Simulation summary

According to DFT (LDA), the (010) surface of K2PtS2 in Immm (10.3 Å film) has a γ_surf of 0.63 J/m².

According to DFT-PBE, the (110) ordered Zr₀.₅Ti₀.₅Si₂ surface in F222 (6.4 Å slab) has a density of electronic states g(E) within roughly 0.2 eV on either side of the Fermi level of 0.528 states/eV per atom.

According to LDA+SOC, LaBC in I4mm has a density of electronic states g(E) within roughly 0.2 eV on either side of the Fermi level of 0.579 states/eV per atom and a mean carrier speed at the Fermi energy of 3.158 10⁵ m/s.

At the DFT (LDA) level, the (010) surface of InGaSb2 in Cm (11.4 Å film) (remark: doubtful: it includes the strain energy of another functional's geometry) shows a γ_surf of 0.48 J/m².

When Si0.5Ge0.5 (alloy, amorphous) is measured, the optical gap is 1.43 eV (film, hydrogenated a-Si,Ge:H, about 50 at.% Ge, magnetron sputtered, Tauc plot). At the DFT-PBEsol level, the (10-10) surface of wurtzite SiGe in P63mc (16.9 Å film, hydrogen-capped) shows a theoretical E_gap of 0.54 eV.

At the DFT-r2SCAN level, a Cᵢ× center in tungsten mononitride in P6₃mc (supercell size: 36 atoms, chemical potential limit: W-rich) (remark: doubtful: it includes the strain energy of another functional's geometry) shows a defect formation energy of 1.48 eV.

According to DFT-PBE, a Cᵢ× center in LiCoAs in P4/nmm (calculated in a cell of 24 atoms) has a density of electronic states g(E) within roughly 0.4 eV on either side of the Fermi level of 0.573 states/eV per atom, a spin polarisation near the Fermi level of 8.72 %, a total spin moment per cell of 1.317 μB and a maximum local spin moment of 0.233 μB.

According to DFT-HSE06, a sheet of CoIrCl6 has a theoretical largest energy gap near the Fermi level of 2.336 eV and a theoretical energy separation between the highest filled and lowest empty states of 2.336 eV.

At the DFT-PBEsol level, a Pb_Al center (site 2 of 2) in ordered Al₀.₇₅In₀.₂₅ in I4/mmm (1/24 substitution) shows a lattice parameter a of 4.215 Å, a cell length c of 8.624 Å, a mean dopant-site bond length (CN = 12) of 3.115 Å and a change in average atomic volume of 3.029 %.

According to DFT (LDA), an isolated sheet of GeBi₂Te₄ in R3̄m (thickness of 2 layers) has an ionization potential (IP) of 5.08 eV.

According to DFT-PBEsol, YScIn₂N₄ in Cm has a mean atomic volume of 12.6 A^3/atom.

According to non-SCC DFTB+LJ (tight binding), the (112̄0) w-boron nitride surface in P6₃mc (3.8 Å slab) has a γ_surf of 1.68 J/m².